the study of a defect (r²SCAN, against HSE06's band edges) run on ZnCdSi2P4 (I-4), Si-site Ga finished: ΔH_f of the defect at E_F = E_VBM + E_g/2 in its most favorable growth limit = 0.37 eV
the study of a defect (r²SCAN, against HSE06's band edges) run on MgB9N (R-3m), B-site Mn finished: ΔH_f of the defect at E_F = E_VBM + E_g/2 in its most favorable growth limit = 4.59 eV, formation energy of the defect on its preferred site (Fermi level at midgap, most favourable chemical potentials) = 4.59 eV
the study of a defect (r²SCAN, against HSE06's band edges) run on Al4C2SeS (I-4), Ca on Al's site finished: ΔH_f of the defect at E_F = E_VBM + E_g/2 in its most favorable growth limit = 4.43 eV, formation energy of the defect on its preferred site (Fermi level at midgap, most favourable chemical potentials) = 4.43 eV
the study of a defect (r²SCAN, against HSE06's band edges, with one trapped carrier's self-interaction removed) run on BaTiO3 (barium titanate) (Amm2), missing O atom finished: ΔH_f of the defect at E_F = E_VBM + E_g/2 in its most favorable growth limit = -2.63 eV
the study of a defect (r²SCAN, against HSE06's band edges) run on Fe3Al2Si3 (P-1), interstitial Ag finished: ΔH_f of the defect at E_F = E_VBM + E_g/2 in its most favorable growth limit = 4.05 eV, midgap interstitial formation energy E_form relative to the elemental phase = 4.05 eV
the study of a defect (r²SCAN+rVV10, against HSE06's band edges, with one trapped carrier's self-interaction removed) run on Cd2TeSe (P-4m2), Sb on Te's site finished: ΔH_f of the defect at E_F = E_VBM + E_g/2 in its most favorable growth limit = 0.94 eV
the study of a defect (r²SCAN, against HSE06's band edges) run on AlGaAsP (R3m), Li interstitial finished: ΔH_f of the defect at E_F = E_VBM + E_g/2 in its most favorable growth limit = 0.47 eV, midgap interstitial formation energy E_form relative to the elemental phase = -0.40 eV
the study of a defect (r²SCAN, against HSE06's band edges) run on ZnCdS2 (P-4m2), Cd-site Pb finished: ΔH_f of the defect at E_F = E_VBM + E_g/2 in its most favorable growth limit = 1.06 eV
the study of a defect (r²SCAN+rVV10, against HSE06's band edges) run on CdCu2GeTe3Se (Cm), Se self-interstitial finished: ΔH_f of the defect at E_F = E_VBM + E_g/2 in its most favorable growth limit = 1.88 eV, midgap interstitial formation energy E_form relative to the elemental phase = 1.47 eV
the study of a defect (r²SCAN+rVV10, against HSE06's band edges) run on GeAs2Se4 (R-3m), As-site Ga finished: ΔH_f of the defect at E_F = E_VBM + E_g/2 in its most favorable growth limit = 0.19 eV, formation energy of the defect on its preferred site (Fermi level at midgap, most favourable chemical potentials) = 0.19 eV
the study of a defect (r²SCAN, against HSE06's band edges) run on olivine-type calcium orthogermanate, Mg interstitial finished: ΔH_f of the defect at E_F = E_VBM + E_g/2 in its most favorable growth limit = 0.91 eV, midgap interstitial formation energy E_form relative to the elemental phase = -1.66 eV
the study of a defect (r²SCAN, against HSE06's band edges) run on ZrSi2O6 (C2/c), Co interstitial finished: ΔH_f of the defect at E_F = E_VBM + E_g/2 in its most favorable growth limit = 1.46 eV, midgap interstitial formation energy E_form relative to the elemental phase = 1.46 eV
the study of a defect (r²SCAN+rVV10, against HSE06's band edges) run on MgC20N2F28 (P-1), Mg-site Li finished: ΔH_f of the defect at E_F = E_VBM + E_g/2 in its most favorable growth limit = -1.86 eV
the study of a defect (r²SCAN, against HSE06's band edges) run on BeSnP2 (I-42d), interstitial Fe finished: ΔH_f of the defect at E_F = E_VBM + E_g/2 in its most favorable growth limit = 2.49 eV, midgap interstitial formation energy E_form relative to the elemental phase = 2.07 eV
the study of a defect (r²SCAN, against HSE06's band edges, with one trapped carrier's self-interaction removed) run on Ga3InO6 (P-1), Ga antisite on the In site finished: ΔH_f of the defect at E_F = E_VBM + E_g/2 in its most favorable growth limit = 0.00 eV
the study of a defect (r²SCAN, against HSE06's band edges) run on 3C-silicon carbide (F-43m), Si-site Ir finished: ΔH_f of the defect at E_F = E_VBM + E_g/2 in its most favorable growth limit = 4.19 eV
the study of a defect (r²SCAN+rVV10, against HSE06's band edges) run on Cd4MgTe5 (P3m1), Cd-site In finished: ΔH_f of the defect at E_F = E_VBM + E_g/2 in its most favorable growth limit = 0.10 eV
the study of a defect (r²SCAN+rVV10, against HSE06's band edges) run on Cd2SnGeAs4 (I-4), interstitial Ni finished: ΔH_f of the defect at E_F = E_VBM + E_g/2 in its most favorable growth limit = 1.75 eV, midgap interstitial formation energy E_form relative to the elemental phase = 1.22 eV
the study of a defect (r²SCAN+rVV10, against HSE06's band edges) run on GaAgTeS (Cc), Ga-site Co finished: ΔH_f of the defect at E_F = E_VBM + E_g/2 in its most favorable growth limit = 0.50 eV
the study of a defect (r²SCAN, against HSE06's band edges) run on Cu2ZnSiTeSe3 (Cm), Fe on Cu's site finished: ΔH_f of the defect at E_F = E_VBM + E_g/2 in its most favorable growth limit = 0.93 eV
the study of a defect (r²SCAN, against HSE06's band edges) run on SnMg2GeN4 (Pmn21), Ne interstitial finished: ΔH_f of the defect at E_F = E_VBM + E_g/2 in its most favorable growth limit = 2.62 eV, midgap interstitial formation energy E_form relative to the elemental phase = 2.62 eV
the study of a defect (r²SCAN, against HSE06's band edges) run on InAg2BSe4 (I-4), H interstitial finished: ΔH_f of the defect at E_F = E_VBM + E_g/2 in its most favorable growth limit = 1.49 eV
the study of a defect (r²SCAN+rVV10, against HSE06's band edges) run on Mo3WSe8 (P-6m2), W-site Ti finished: ΔH_f of the defect at E_F = E_VBM + E_g/2 in its most favorable growth limit = 0.74 eV
the study of a defect (r²SCAN, against HSE06's band edges) run on diamond-cubic Ge (Fd-3m), interstitial Cu finished: ΔH_f of the defect at E_F = E_VBM + E_g/2 in its most favorable growth limit = 2.01 eV, midgap interstitial formation energy E_form relative to the elemental phase = 2.01 eV
the study of a defect (r²SCAN, against HSE06's band edges) run on LaP7 (P21/c), Ba on La's site finished: ΔH_f of the defect at E_F = E_VBM + E_g/2 in its most favorable growth limit = 0.85 eV
the study of a defect (r²SCAN+rVV10, against HSE06's band edges) run on Cd4Te3Se (P-43m), N on Te's site finished: ΔH_f of the defect at E_F = E_VBM + E_g/2 in its most favorable growth limit = 2.82 eV
the study of a defect (r²SCAN, against HSE06's band edges, with one trapped carrier's self-interaction removed) run on CaBa2O3 (P-3m1), F interstitial finished: ΔH_f of the defect at E_F = E_VBM + E_g/2 in its most favorable growth limit = 1.52 eV, fluorine interstitial defect formation energy relative to the pure element, with the Fermi level at midgap = -2.54 eV
the study of a defect (r²SCAN, against HSE06's band edges) run on Ag3Ge5P6 (I-43m), C interstitial finished: ΔH_f of the defect at E_F = E_VBM + E_g/2 in its most favorable growth limit = 3.72 eV, midgap interstitial formation energy E_form relative to the elemental phase = 3.72 eV
the study of a defect (r²SCAN, against HSE06's band edges) run on BiLaO3 (R3c), La-site Pb finished: ΔH_f of the defect at E_F = E_VBM + E_g/2 in its most favorable growth limit = 0.15 eV
the study of a defect (r²SCAN, against HSE06's band edges) run on GaZnPS (R3m), P-site C finished: ΔH_f of the defect at E_F = E_VBM + E_g/2 in its most favorable growth limit = 1.23 eV
the study of a defect (r²SCAN, against HSE06's band edges, with one trapped carrier's self-interaction removed) run on Al7GaN8 (Cm), Al-site Mg finished: ΔH_f of the defect at E_F = E_VBM + E_g/2 in its most favorable growth limit = 0.53 eV
the study of a defect (r²SCAN+rVV10, against HSE06's band edges, with one trapped carrier's self-interaction removed) run on Mg2NCl (magnesium nitride chloride) (R-3m), Cl-site S finished: ΔH_f of the defect at E_F = E_VBM + E_g/2 in its most favorable growth limit = 0.32 eV